DFT results

Task: estimate the rev-vdW-DF2 result for InGa2P3 (indium gallium phosphide) in I-4m2 (uniaxial [100] strain of -2.4%).
Answer: mean electron mass 0.07 electron masses

Task: estimate the DFT (PBE) result for TaNbO5 (tantalum niobium oxide) in Pmc21 (-2.25% equibiaxial strain in (001), other strain components zero) (remark: doubtful: a control may not isolate what it is meant to, or may not be quite as described).
Answer: mean electron mass 0.74 electron masses

Q: What does LAK give for Li3In2CoO6 (lithium indium cobalt oxide) in C2/m (remark: doubtful)?
A: The mean electron mass is 2.00 electron masses.

Task: estimate the WC result for w-boron nitride (ε_biax = +1.5% in the (0001) plane).
Answer: mean electron mass 0.42 electron masses

Task: estimate the DFT (LDA) result for ZnGeO2 in P4/nmm (keeping the SnGeO2 lattice).
Answer: mean electron mass 0.49 electron masses

Task: estimate the DFT (PBEsol) result for ordered Cd0.5Zn0.5S0.5Se0.5 in Pmm2 (uniaxial [010] strain of +1.2%).
Answer: mean electron mass 0.10 electron masses

Q: What does DFT (LDA) give for ordered PbZr0.5Ti0.5O3 in I4/m (ε_biax = -1.5% in the (001) plane) (remark: doubtful)?
A: The mean electron mass is 0.80 electron masses.

Q: What does PBE+D3(BJ) give for orthorhombic SiS2 in Ibam (+2.4% biaxial strain in the (001) plane, other dimensions held)?
A: The mean electron mass is 0.93 electron masses.